With DFT-PBE, we obtain for indium vanadate-V(010) surface (17.2 Å film) a mean nearest-neighbour distance of 1.831 Å, a film thickness (nucleus to nucleus) of 15.87 Å and a shortest interatomic distance d_min of 1.715 Å.
With PBE+D3(BJ), we obtain for Ag3LiS2 [Ibam, no. 72] (remark: doubtful: it includes the strain energy of another functional's geometry) a formation enthalpy of -0.40 eV per atom.
With MACE-MPA-0 (machine-learned potential), we obtain for CaInAlO4(11-20) surface [R3m, no. 160] (5.1 Å film) a γ_surf of 0.75 J m-2.
Calculations on NbVN2 [Pmm2] with optB88-vdW (remark: doubtful: it includes the strain energy of another functional's geometry) yield a formation enthalpy of -1.37 eV per atom.
Calculations on cubic CsO4Cl(001) surface (8.1 Å film) with DFT-r2SCAN yield a conduction band minimum below the vacuum level of 1.05 eV.
With MACE-MPA-0 (machine-learned potential), we obtain for Cs2Te3 [Cmc21, no. 36] (remark: doubtful: it relaxed to a cell whose proportions differ from the given one's by over 8%) a formation enthalpy of -0.80 eV per atom.
Calculations on ordered Hf0.5Zr0.5O2 [P21/m, no. 11] with HSE06@PBE yield a computed direct gap Eg,dir of 6.309 eV.
Calculations on Hf2SnSiO8 [Immm] with SevenNet-0+D3(BJ) (machine-learned potential) yield a volume of 11.3 Å³/atom.
Calculations on NiCoO2(11-20) surface [R-3m, no. 166] (7.0 Å film) with DFT-PBEsol yield a mean nearest-neighbour distance of 1.801 Å, a film thickness (nucleus to nucleus) of 5.447 Å and a shortest interatomic distance d_min of 1.768 Å.
With DFT-PBE, we obtain for the (010) surface of TaW [Cmmm] (11.6 Å film) a γ_surf of 2.72 J m-2.
With optB88-vdW, we obtain for arsenic at the sulfur position (AsS) (site 2 of 3) in ordered SnS1.5Te0.5 [P3m1, no. 156] (1 in 12) a N(E) within ~0.4 eV of EF of 0.344 states/eV per atom.
Calculations on SnSi5C4Ge2 [P3m1, no. 156] with GFN1-xTB (tight binding) yield a c33 of 284.8 GPa and a c44 of 32.43 GPa.